G₀W₀@r2SCAN (with r2SCAN's spin-orbit coupling added) gives Na2PbO2 (sodium plumbite) (space group P-1) a theoretical smallest direct gap from G0W0 with spin-orbit coupling of 3.45 eV and a theoretical energy difference between the lowest direct and fundamental quasiparticle gaps (G₀W₀ including spin–orbit coupling) of 0.18 eV. G₀W₀@r2SCAN (with r2SCAN's spin-orbit coupling added) predicts that HfMo2O8 (hafnium molybdate) (space group C2/m) has a theoretical smallest direct gap from G0W0 with spin-orbit coupling of 5.18 eV and a theoretical energy difference between the lowest direct and fundamental quasiparticle gaps (G₀W₀ including spin–orbit coupling) of 0.13 eV. G₀W₀@r2SCAN (with r2SCAN's spin-orbit coupling added) predicts that Pb3(BO3)2 (space group C2/m) has a theoretical smallest direct gap from G0W0 with spin-orbit coupling of 4.34 eV and a theoretical energy difference between the lowest direct and fundamental quasiparticle gaps (G₀W₀ including spin–orbit coupling) of 0.17 eV. G₀W₀@r2SCAN (with r2SCAN's spin-orbit coupling added) gives Sn2O3 (ditin trioxide) (space group R-3) a theoretical smallest direct gap from G0W0 with spin-orbit coupling of 4.28 eV and a theoretical energy difference between the lowest direct and fundamental quasiparticle gaps (G₀W₀ including spin–orbit coupling) of 0.00 eV. G₀W₀@r2SCAN (with r2SCAN's spin-orbit coupling added) gives La3AgSiSe7 (space group P63) a theoretical smallest direct gap from G0W0 with spin-orbit coupling of 2.78 eV and a theoretical energy difference between the lowest direct and fundamental quasiparticle gaps (G₀W₀ including spin–orbit coupling) of 0.28 eV. G₀W₀@r2SCAN (with r2SCAN's spin-orbit coupling added) gives Sr3Ga4O9 (space group P-1) a theoretical smallest direct gap from G0W0 with spin-orbit coupling of 5.59 eV and a theoretical energy difference between the lowest direct and fundamental quasiparticle gaps (G₀W₀ including spin–orbit coupling) of 0.06 eV. G₀W₀@r2SCAN (with r2SCAN's spin-orbit coupling added) predicts that rhombohedral ZnIn2S4 (space group R3m) has a theoretical smallest direct gap from G0W0 with spin-orbit coupling of 1.35 eV and a theoretical energy difference between the lowest direct and fundamental quasiparticle gaps (G₀W₀ including spin–orbit coupling) of 0.00 eV. G₀W₀@r2SCAN (with r2SCAN's spin-orbit coupling added) predicts that Sb2TeS2 (space group Pnma) has a theoretical smallest direct gap from G0W0 with spin-orbit coupling of 1.04 eV and a theoretical energy difference between the lowest direct and fundamental quasiparticle gaps (G₀W₀ including spin–orbit coupling) of 0.09 eV. G₀W₀@r2SCAN (with r2SCAN's spin-orbit coupling added) predicts that RuAsS (space group P21) has a theoretical smallest direct gap from G0W0 with spin-orbit coupling of 0.69 eV and a theoretical energy difference between the lowest direct and fundamental quasiparticle gaps (G₀W₀ including spin–orbit coupling) of 0.10 eV. G₀W₀@r2SCAN (with r2SCAN's spin-orbit coupling added) gives BaGeO3 (space group P212121) a theoretical smallest direct gap from G0W0 with spin-orbit coupling of 6.50 eV and a theoretical energy difference between the lowest direct and fundamental quasiparticle gaps (G₀W₀ including spin–orbit coupling) of 0.09 eV. G₀W₀@r2SCAN (with r2SCAN's spin-orbit coupling added) gives RbAg3Te2 (space group C2/m) a theoretical smallest direct gap from G0W0 with spin-orbit coupling of 1.04 eV and a theoretical energy difference between the lowest direct and fundamental quasiparticle gaps (G₀W₀ including spin–orbit coupling) of 0.00 eV. G₀W₀@r2SCAN predicts that stishovite (SiO2) (space group P42/mnm) has a theoretical smallest direct gap from G0W0 with spin-orbit coupling of 9.14 eV and a theoretical energy difference between the lowest direct and fundamental quasiparticle gaps (G₀W₀ including spin–orbit coupling) of 0.00 eV. G₀W₀@r2SCAN (with r2SCAN's spin-orbit coupling added) predicts that Zn5TeSe4 (space group I-4) has a theoretical smallest direct gap from G0W0 with spin-orbit coupling of 2.40 eV and a theoretical energy difference between the lowest direct and fundamental quasiparticle gaps (G₀W₀ including spin–orbit coupling) of 0.00 eV. G₀W₀@r2SCAN (with r2SCAN's spin-orbit coupling added) predicts that ε-indium(II) selenide has a theoretical smallest direct gap from G0W0 with spin-orbit coupling of 1.39 eV and a theoretical energy difference between the lowest direct and fundamental quasiparticle gaps (G₀W₀ including spin–orbit coupling) of 0.00 eV. G₀W₀@r2SCAN (with r2SCAN's spin-orbit coupling added) predicts that Ba8In6O17 (space group C2/m) has a theoretical smallest direct gap from G0W0 with spin-orbit coupling of 2.06 eV and a theoretical energy difference between the lowest direct and fundamental quasiparticle gaps (G₀W₀ including spin–orbit coupling) of 0.00 eV. G₀W₀@r2SCAN (with r2SCAN's spin-orbit coupling added) predicts that Ba2Ta2O7 (space group Immm) has a theoretical smallest direct gap from G0W0 with spin-orbit coupling of 4.37 eV and a theoretical energy difference between the lowest direct and fundamental quasiparticle gaps (G₀W₀ including spin–orbit coupling) of 0.28 eV. G₀W₀@r2SCAN (with r2SCAN's spin-orbit coupling added) predicts that NaTaN2 (space group I-42d) has a theoretical smallest direct gap from G0W0 with spin-orbit coupling of 4.11 eV and a theoretical energy difference between the lowest direct and fundamental quasiparticle gaps (G₀W₀ including spin–orbit coupling) of 0.12 eV. G₀W₀@r2SCAN (with r2SCAN's spin-orbit coupling added) predicts that In5P3S3 (space group Pmm2) has a theoretical smallest direct gap from G0W0 with spin-orbit coupling of 1.87 eV and a theoretical energy difference between the lowest direct and fundamental quasiparticle gaps (G₀W₀ including spin–orbit coupling) of 0.00 eV. G₀W₀@r2SCAN predicts that α-aluminium oxide (space group R-3c) has a theoretical smallest direct gap from G0W0 with spin-orbit coupling of 9.64 eV and a theoretical energy difference between the lowest direct and fundamental quasiparticle gaps (G₀W₀ including spin–orbit coupling) of 0.00 eV. G₀W₀@r2SCAN (with r2SCAN's spin-orbit coupling added) gives TaSbO4 (space group Pbcn) a theoretical smallest direct gap from G0W0 with spin-orbit coupling of 3.72 eV and a theoretical energy difference between the lowest direct and fundamental quasiparticle gaps (G₀W₀ including spin–orbit coupling) of 0.13 eV. G₀W₀@r2SCAN (with r2SCAN's spin-orbit coupling added) gives Sr8Sb5I (space group I-4) a theoretical smallest direct gap from G0W0 with spin-orbit coupling of 2.05 eV and a theoretical energy difference between the lowest direct and fundamental quasiparticle gaps (G₀W₀ including spin–orbit coupling) of 0.00 eV. G₀W₀@r2SCAN (with r2SCAN's spin-orbit coupling added) gives K2Pb2O3 (space group I213) a theoretical smallest direct gap from G0W0 with spin-orbit coupling of 2.34 eV and a theoretical energy difference between the lowest direct and fundamental quasiparticle gaps (G₀W₀ including spin–orbit coupling) of 0.02 eV. G₀W₀@r2SCAN (with r2SCAN's spin-orbit coupling added) predicts that Ti3SnO8 (space group Cmmm) has a theoretical smallest direct gap from G0W0 with spin-orbit coupling of 3.45 eV and a theoretical energy difference between the lowest direct and fundamental quasiparticle gaps (G₀W₀ including spin–orbit coupling) of 0.00 eV. G₀W₀@r2SCAN (with r2SCAN's spin-orbit coupling added) predicts that cinnabar (HgS) (space group P3221) has a theoretical smallest direct gap from G0W0 with spin-orbit coupling of 2.40 eV and a theoretical energy difference between the lowest direct and fundamental quasiparticle gaps (G₀W₀ including spin–orbit coupling) of 0.05 eV. G₀W₀@r2SCAN (with r2SCAN's spin-orbit coupling added) predicts that Ba2Hf3S8 (space group C2/m) has a theoretical smallest direct gap from G0W0 with spin-orbit coupling of 3.17 eV and a theoretical energy difference between the lowest direct and fundamental quasiparticle gaps (G₀W₀ including spin–orbit coupling) of 0.07 eV. G₀W₀@r2SCAN (with r2SCAN's spin-orbit coupling added) gives RbInO (space group C2/m) a theoretical smallest direct gap from G0W0 with spin-orbit coupling of 2.45 eV and a theoretical energy difference between the lowest direct and fundamental quasiparticle gaps (G₀W₀ including spin–orbit coupling) of 0.64 eV. G₀W₀@r2SCAN (with r2SCAN's spin-orbit coupling added) gives PbHf(BO3)2 (space group R-3) a theoretical smallest direct gap from G0W0 with spin-orbit coupling of 5.96 eV and a theoretical energy difference between the lowest direct and fundamental quasiparticle gaps (G₀W₀ including spin–orbit coupling) of 0.17 eV. G₀W₀@r2SCAN (with r2SCAN's spin-orbit coupling added) gives chalcopyrite CaGeN2 a theoretical smallest direct gap from G0W0 with spin-orbit coupling of 4.36 eV and a theoretical energy difference between the lowest direct and fundamental quasiparticle gaps (G₀W₀ including spin–orbit coupling) of 0.00 eV. G₀W₀@r2SCAN (with r2SCAN's spin-orbit coupling added) gives Ag2AlBSe4 (space group I-4) a theoretical smallest direct gap from G0W0 with spin-orbit coupling of 2.60 eV and a theoretical energy difference between the lowest direct and fundamental quasiparticle gaps (G₀W₀ including spin–orbit coupling) of 0.00 eV. G₀W₀@r2SCAN gives B1 magnesium monosulfide a theoretical smallest direct gap from G0W0 with spin-orbit coupling of 5.65 eV and a theoretical energy difference between the lowest direct and fundamental quasiparticle gaps (G₀W₀ including spin–orbit coupling) of 0.89 eV. G₀W₀@r2SCAN (with r2SCAN's spin-orbit coupling added) predicts that BaPb3O4 (space group P-62c) has a theoretical smallest direct gap from G0W0 with spin-orbit coupling of 3.19 eV and a theoretical energy difference between the lowest direct and fundamental quasiparticle gaps (G₀W₀ including spin–orbit coupling) of 0.00 eV. G₀W₀@r2SCAN (with r2SCAN's spin-orbit coupling added) gives Cd3Te2S (space group P3m1) a theoretical smallest direct gap from G0W0 with spin-orbit coupling of 0.97 eV and a theoretical energy difference between the lowest direct and fundamental quasiparticle gaps (G₀W₀ including spin–orbit coupling) of 0.00 eV.